Simulation summary

[r2SCAN+rVV10] polar Pca2₁ Hf0.5Zr0.5O2 containing La on 6.25% of cation sites together with compensating O-site vacancies on 1.56% of O sites, in-plane lattice fixed to the polar phase's (111) plane at -1% biaxial strain, most stable orientation of this phase, one Hf15Zr15La2O63 special quasirandom structure: effective coordination number of La = 6.6, mean bond length of La = 2.386 Å, effective coordination number of Hf = 6.7, mean bond length of Hf = 2.126 Å, effective coordination number of Zr = 6.6, mean bond length of Zr = 2.135 Å
[r2SCAN+rVV10] 4-formula-unit SrTiO3 perovskite supercell with 1 La substituted for Sr and 1 Al for Ti, most stable candidate in the search, -1% biaxially strained (001) layer with P2 symmetry (remark: not checked against measurements; for one orientation of the dopants): effective coordination number of La = 10.9, largest displacement of La from its ideal site = 0.09 Å, mean bond length of Ti = 1.945 Å, shortest bond of Ti = 1.930 Å, effective coordination number of Ti = 6, largest displacement of Ti from its ideal site = 0.03 Å
[r2SCAN+rVV10] P42/nmc tetragonal ZrO2 containing 12.5% lanthanum and 12.5% tantalum on the metal sites, zero pressure, one Zr24La4Ta4O64 SQS: effective coordination number of La = 7.9, mean bond length of La = 2.429 Å, effective coordination number of Zr = 6.7, mean bond length of Zr = 2.158 Å, effective coordination number of Ta = 4.9, mean bond length of Ta = 1.948 Å
[r2SCAN+rVV10] polar orthorhombic (Pca21) ZrO2 with La on 12.5% of the cation sites and Nb on 12.5% of the cation sites, zero pressure, one Zr24La4Nb4O64 SQS (remark: the polar phase is strongly distorted): effective coordination number of La = 7.2, mean bond length of La = 2.401 Å, effective coordination number of Zr = 6.3, mean bond length of Zr = 2.140 Å, effective coordination number of Nb = 5.3, mean bond length of Nb = 1.972 Å
[r2SCAN+rVV10] polar orthorhombic (Pca21) HfO2 with La on 18.8% of the cation sites and compensating vacancies on 4.69% of the O sites, stress-free, one quasi-random Hf26La6O61 cell (remark: the polar phase is strongly distorted): effective coordination number of La = 7.1, mean bond length of La = 2.432 Å, effective coordination number of Hf = 6.5, mean bond length of Hf = 2.129 Å, effective coordination number of O = 3.2, mean bond length of O = 2.153 Å
[r2SCAN+rVV10] lanthanum- and scandium-doped Pca2_1 Hf0.5Zr0.5O2 with the two dopants on 3.12% and 3.12% of the cation sites respectively and 1.56% of the O sites vacant for charge compensation, zero pressure, one Hf15Zr15LaScO63 SQS: effective coordination number of La = 6.4, mean bond length of La = 2.397 Å, effective coordination number of Hf = 6.7, mean bond length of Hf = 2.129 Å, effective coordination number of Zr = 6.6, mean bond length of Zr = 2.143 Å
[r2SCAN+rVV10] charge-compensated La-doped tetragonal HfO2 (P42/nmc) with La on 6.25% of cation sites and vacancies on 1.56% of O sites, in-plane lattice fixed to the polar phase's (111) plane at -3% biaxial strain, most stable orientation of this phase, one Hf30La2O63 special quasirandom structure (remark: the tetragonal cell is distorted, and is tetragonal only on average): effective coordination number of La = 8.0, mean bond length of La = 2.438 Å, effective coordination number of Hf = 6.7, mean bond length of Hf = 2.129 Å, effective coordination number of O = 3.4, mean bond length of O = 2.139 Å
[r2SCAN+rVV10] P42/nmc tetragonal HfO2 containing 3.12% lanthanum and 3.12% niobium on the metal sites, zero pressure, one Hf30LaNbO64 SQS (remark: the tetragonal cell is distorted, and is tetragonal only on average): effective coordination number of La = 7.7, mean bond length of La = 2.399 Å, effective coordination number of Hf = 6.6, mean bond length of Hf = 2.132 Å, effective coordination number of Nb = 4.4, mean bond length of Nb = 1.920 Å
[r2SCAN+rVV10] tetragonal (P42/nmc) ZrO2 co-doped with La on 6.25% and Ga on 6.25% of the cation sites, with compensating vacancies on 3.12% of the O sites, zero pressure, one Zr28La2Ga2O62 SQS: effective coordination number of La = 7.9, mean bond length of La = 2.440 Å, effective coordination number of Zr = 6.6, mean bond length of Zr = 2.148 Å, effective coordination number of Ga = 4.0, mean bond length of Ga = 1.879 Å
[r2SCAN+rVV10] perovskite SrTiO3 with 4 La for Sr and 4 Sc for Ti in 8 formula units, one quasi-random cell, stress-free, space group P1 (remark: not checked against measurements): effective coordination number of La = 7.9, largest displacement of La from its ideal site = 0.22 Å, mean bond length of Ti = 1.955 Å, shortest bond of Ti = 1.891 Å, effective coordination number of Ti = 5.7, largest displacement of Ti from its ideal site = 0.11 Å
[r2SCAN+rVV10] rutile TiO2 with 1 La for Ti and 1 Ta for Ti in 8 formula units, lowest arrangement found, stress-free, space group P1 (remark: not checked against measurements; the rutile cell is partly reconstructed): effective coordination number of La = 6, largest displacement of La from its ideal site = 0.27 Å, mean bond length of Ta = 1.981 Å, shortest bond of Ta = 1.931 Å, effective coordination number of Ta = 5.9, largest displacement of Ta from its ideal site = 0.12 Å
[r2SCAN+rVV10] monoclinic (P21/c) HfO2 with La on 6.25% of the cation sites, Al on 6.25% of the cation sites and compensating vacancies on 3.12% of the O sites, stress-free, one quasi-random Hf28La2Al2O62 cell: effective coordination number of La = 6.9, mean bond length of La = 2.398 Å, effective coordination number of Hf = 6.5, mean bond length of Hf = 2.121 Å, effective coordination number of Al = 4.6, mean bond length of Al = 1.892 Å
[r2SCAN+rVV10] La,Al-codoped m-HfO2 (P21/c), 3.12% La and 3.12% Al per cation site, compensating V_O on 1.56% of O sites, zero pressure, one Hf30LaAlO63 SQS: effective coordination number of La = 5.8, mean bond length of La = 2.361 Å, effective coordination number of Hf = 6.6, mean bond length of Hf = 2.121 Å, effective coordination number of Al = 5.4, mean bond length of Al = 1.958 Å
[r2SCAN+rVV10] polar Pca2₁ Hf0.5Zr0.5O2 containing La on 12.5% of cation sites together with compensating O-site vacancies on 3.12% of O sites, (111) film, 0% epitaxial strain, one Hf14Zr14La4O62 SQS supercell: effective coordination number of La = 7.2, mean bond length of La = 2.432 Å, effective coordination number of Hf = 6.6, mean bond length of Hf = 2.133 Å, effective coordination number of Zr = 6.2, mean bond length of Zr = 2.132 Å
[r2SCAN+rVV10] lanthanum- and yttrium-doped Pca2_1 ZrO2 with the two dopants on 3.12% and 3.12% of the cation sites respectively and 1.56% of the O sites vacant for charge compensation, zero pressure, one Zr30LaYO63 SQS: effective coordination number of La = 6.4, mean bond length of La = 2.401 Å, effective coordination number of Zr = 6.6, mean bond length of Zr = 2.144 Å, effective coordination number of Y = 6.8, mean bond length of Y = 2.270 Å
[r2SCAN+rVV10] polar orthorhombic (Pca21) HfO2 with La on 6.25% of the cation sites, Sc on 6.25% of the cation sites and compensating vacancies on 3.12% of the O sites, stress-free, one quasi-random Hf28La2Sc2O62 cell: effective coordination number of La = 6.3, mean bond length of La = 2.395 Å, effective coordination number of Hf = 6.5, mean bond length of Hf = 2.124 Å, effective coordination number of Sc = 6.8, mean bond length of Sc = 2.165 Å